DFT results

compound & space group & theory & result \\
\hline
intermetallic NiCu$_{4}$Au$_{5}$ & P4/mmm & r²SCAN & nearest neighbours (Ni–Au) 2.64 Å; nearest neighbours (Cu–Au) 2.68 Å \\
Cs$_{2}$KCmCl$_{6}$ & Fm-3m & r2SCAN+rVV10 & nearest neighbours (Cm–Cl) 2.68 Å; nearest neighbours (K–Cl) 2.92 Å; nearest neighbours (Cs–Cl) 3.96 Å \\
ordered YIn$_{0.25}$Al$_{0.75}$ & P4/mmm & r²SCAN & nearest neighbours (Y–Al) 3.12 Å; nearest neighbours (Y–In) 3.24 Å \\
Ra3Tc2O7 & I4/mmm & r²SCAN & nearest neighbours (Tc–O) 2.01 Å; nearest neighbours (Ra–O) 2.84 Å \\
actinium copper oxide (Ac$_{2}$CuO$_{4}$) & I4/mmm & r²SCAN & nearest neighbours (Cu–O) 2.04 Å; nearest neighbours (Ac–O) 2.45 Å \\
intermetallic Ca$_{3}$Cu$_{2}$Al$_{4}$ & C2/m & r²SCAN & nearest neighbours (Cu–Al) 2.43 Å; nearest neighbours (Ca–Cu) 3.06 Å; nearest neighbours (Ca–Al) 3.18 Å \\
KCmGeSe$_{4}$ & P2$_{1}$ & r2SCAN+rVV10 & nearest neighbours (Ge–Se) 2.32 Å; nearest neighbours (Cm–Se) 2.96 Å; nearest neighbours (K–Se) 3.30 Å \\
Nb2(PO4)3 & Pbcn & r²SCAN & nearest neighbours (P–O) 1.52 Å; nearest neighbours (Nb–O) 1.96 Å \\